{"compound": "N dopant at the O site of amorphous Ga-Zn-O with cation ratio Ga:Zn = 2:1", "system": "for E_F at the conduction band minimum and ½N2 and ½O2 reservoirs, at the oxygen site formerly bound to gallium at 1.85 and 2.03 Å and zinc at 2.12 and 2.15 Å", "method": "hybrid DFT (HSE06)", "remark": "a learned potential made the glass; not checked against measurements, and a related check on crystals missed; a single hole may be bound too weakly; one site in one model", "E_form, charge state 0 [eV]": 4.71}
{"compound": "initially bare Si(100), with buckled dimers (p(2×2)), after adsorbing 5.1 F per nm²", "system": "1.18 nm² cell", "method": "r²SCAN+rVV10", "remark": "this method missed its lab check on level shifts", "valence band maximum of the slab relative to vacuum [eV]": -6.32, "LUMO level of the slab relative to vacuum [eV]": -5.33}
{"compound": "near-interface C dangling bond (three C–Si back bonds) in model 3 of polar-face 4H-SiC/SiO2 after F addition", "system": "0.9 Å from the SiO2/4H-SiC(000-1) C-face interface (interface 2), on the 4H-SiC side", "method": "DFT (r2SCAN)", "remark": "one site in one model; the site was built around H, so may be tight; a lower structure may be missing; not checked against measurements", "binding energy (positive if bound) relative to interstitial F 7.1 Å into the 4H-SiC (Fermi level at the VBM of 4H-SiC) [eV]": 4.25, "binding energy (positive if bound) relative to interstitial F 7.1 Å into the 4H-SiC (Fermi level at mid-gap of 4H-SiC) [eV]": 4.05}
{"compound": "a-InGaZnO4 obtained at a quenching rate of 270 K ps⁻¹", "system": "O atom (bonded to 1 In, 1 Ga and 1 Zn; 3.12 Å from the defect) at an O vacancy (charge +2; the missing O was bonded to 1 In, 1 Ga and 1 Zn; nearest metals In at 2.6 Å, Zn at 2.7 Å, Zn at 2.8 Å, Ga at 2.9 Å and In at 3.1 Å)", "method": "HSE06 on r²SCAN geometries", "remark": "such values missed their lab check; a learned potential made the glass; includes a lasting rearrangement of the glass", "¹⁷O QCC (C_Q) [MHz]": 5.25}
{"compound": "amorphous SiO2 with 4.1 OH per nm²", "system": "reaction O-H* + HfCp2Cl2 → O-Hf(C5H5)Cl2* + CpH (HfCp2Cl2 = dichlorobis(cyclopentadienyl)hafnium) at a full inhibitor layer of (dimethylamino)trimethylsilane (bound by SiMe3(NMe2) + H* → SiC3H9* + C2H7N; 2.8 per nm²), less one molecule per cell,, 1.45 nm² cell", "method": "HSE06-D3(BJ)//r²SCAN+rVV10", "remark": "not checked against measurements; one patch of a glass that a learned potential made; the slab has a lower form", "ΔE_TS (vs. separated reactants) [eV]": 1.26, "activation energy from the adsorbed state [eV]": 2.21, "shift of the transition-state energy by the inhibitor, inhibited less uninhibited surface, each at its best site [eV]": 1.14, "adsorbed-product state energy with respect to the isolated reactants [eV]": 0.14, "overall energy change of reaction from isolated reactants to isolated products [eV]": 0.04}
{"compound": "gaseous Al(OMe)", "system": "name: methoxoaluminium", "method": "ωB97M-V//ωB97X-D3(BJ)", "multiplicity of the most stable spin state": 1}
{"compound": "fluorinated α-Al2O3 (0001) surface with 15.3 bridging F/nm², after uptake of 1.5 HF/nm²", "system": "reaction HF(g) → HF(surface, split or whole), 1.37 nm^2 surface supercell", "method": "HSE06//r²SCAN+rVV10", "remark": "not checked against measurements; a rebuilt layer, which a real surface needn't reach", "average reaction energy from zero to this coverage [eV]": -0.39, "mean differential reaction energy over the coverage step from 0.7 per nm² to this coverage [eV]": -0.73}
{"compound": "HZO", "space_group": "Pc", "system": "Ge_Hf, polar orthorhombic phase, Hf and Zr in alternate (001) planes, charge -1, spin 1/2, about C1 symmetry, nucleus: O with 1 Ge at 1.93 Å, 1 Hf at 2.07 Å and 1 Zr at 2.19 Å, 1.93 Å from the atom with the most spin", "method": "PBEsol on HSE06 geometries", "remark": "this charge is never the stable one", "isotropic ¹⁷O hyperfine constant A_iso [MHz]": -46.3, "anisotropic ¹⁷O hyperfine coupling constant b (A∥ = a + 2b) [MHz]": -11.1, "nuclear quadrupole coupling constant of ¹⁷O [MHz]": -3.61, "spin density integrated over the atom's Voronoi cell [electrons]": 0.074}
{"compound": "aqueous cleavage of the Si-H bond of Si(BH3⁻)(SiH3)(OH)-H (a cluster model of silicon with boron) by OH⁻", "system": "with 3 extra explicit water molecules and 1 M etchant, via an associative route", "method": "r²SCAN-D4/SMD//B3LYP-D4", "remark": "this method missed its lab check; the change with temperature is unreliable; continuum solvation is poor at so high a charge", "per-bond log10 TST rate (rate in s⁻¹) for 1 M etchant at T = 80 °C": 0.7}
{"compound": "hexagonal lanthanum oxide", "system": "Ni_i", "method": "G0W0 from r²SCAN + r²SCAN relaxation energies", "remark": "a lower state may be missing; less sure for a partly filled d or f shell; r2SCAN misplaces the host's 4f levels; an unsure finite-size correction; the carriers may be the host's own; a charge may not be stable; the host's gap may be too narrow; not converged with the cell's size; not checked against measurements", "E(4+/3+) - E_VBM [eV]": 0.75}
{"compound": "gas-phase dissociative electron attachment e⁻ + SbEt2 → SbEt + C2H5⁻", "method": "PBE0-D3(BJ)//ωB97X-D3(BJ)", "remark": "not checked against measurements", "thermodynamic threshold (T = 0 K) [eV]": 2.46}
{"compound": "aqueous cleavage of the B-O bond of B(OH)2-OSi(OH)3 (a cluster model of borosilicate glass) by OH⁻ with N(CH3)4⁺", "system": "3 more waters included explicitly, 1 mol dm⁻³ etchant with its components already associated, proceeds associatively", "method": "ωB97M-V/SMD//B3LYP-D4", "remark": "this method missed its lab check", "relative Gibbs energy of the pre-reactive complex (25 °C, separated reactants as zero) [kJ/mol]": -28.8, "Gibbs free energy of the first transition state (B-O bond formation and H transfer) relative to the separated reactants at 25 °C [kJ/mol]": 3.3, "ΔG(separated reactants → intermediate adduct) at 25 °C [kJ/mol]": -35.3, "ΔG of TS2 vs. separated reactants (B–O cleavage, 25 °C) [kJ/mol]": 0.2, "Gibbs free energy of the product complex relative to the separated reactants at 25 °C [kJ/mol]": -32.0}
{"compound": "HfO2(001) (monoclinic, hydroxylated, 7.6 bridging OH/nm²)", "system": "band of the O-H stretch of weakly hydrogen-bonded OH bonded to two Hf (2 modes per cell) at the reacting site after the step O-H* + HfCl4 → O-HfCl3* + HCl, supercell cross-section 1.1 nm²", "method": "DFT-PBEsol", "remark": "not checked against measurements; the product may have lower forms; rough, from few k-points", "in-plane infrared intensity I_x + I_y per cell [km/mol]": 1100}
{"compound": "aqueous Ge–Ge bond scission in the Ge model cluster Ge(GeH3)(OH)2–GeH3 by H3PO4", "system": "with 3 extra explicit water molecules and 1 M etchant, via an associative route", "method": "LC-ωPBE-D3(BJ)/SMD//B3LYP-D4", "remark": "this method missed its lab check; ωB97M-V's barriers for Ge and SiGe are far above those from measured etch rates", "effective activation Gibbs energy at 25 °C (maximum rise above the lowest preceding minimum, reactants included) [kJ/mol]": 156.0, "per-bond log10 TST rate (rate in s⁻¹) for 1 M etchant at T = 25 °C": -14.5}
{"compound": "bare W(110)", "system": "trichloro(cyclopentadienyl)hafnium adsorbed on a full inhibitor layer of butanethiol (bound by BuSH → C4H9* + S* + ½ H2; 2.7 per nm²), less one molecule per cell,, 1.48 nm² cell, gas at 10 Pa", "method": "transition-state theory on r²SCAN+rVV10", "remark": "not checked against measurements; with estimated vibrations", "log10 θ_eq of the intact molecule at 250 °C, neglecting reactions": 0.0}
{"compound": "Mo", "space_group": "Im-3m", "system": "Si on Mo's site at the 1/2⟨111⟩ edge dislocation, Burgers vector 1/2⟨111⟩, line along ⟨112⟩, glide plane (110), one defect per 7.7 Å of line", "method": "r²SCAN on PBEsol geometries", "remark": "this method missed its lab check in other metals", "defect–dislocation binding energy, positive for attraction [eV]": 1.14}